{"formula": "wurtzite aluminum nitride", "sg": "P63mc", "case": "nitrogen self-interstitial paired with substitutional germanium on the aluminum site, charge +1, spin 1/2, about Cs symmetry, nucleus: Al with 4 N at 1.84 to 1.88 Å, 2.54 Å from the atom with the most spin, mean of 2 alike", "xc": "HSE", "quadrupole coupling eQVzz/h of ²⁷Al [MHz]": 10.1, "field-gradient asymmetry η": 0.22, "net spin on the atom (in its Voronoi cell) [electrons]": 0.025, "net s spin on the atom (in its PAW sphere) [electrons]": 0.006, "net p spin on the atom (in its PAW sphere) [electrons]": 0.017, "net d spin on the atom (in its PAW sphere) [electrons]": 0.009}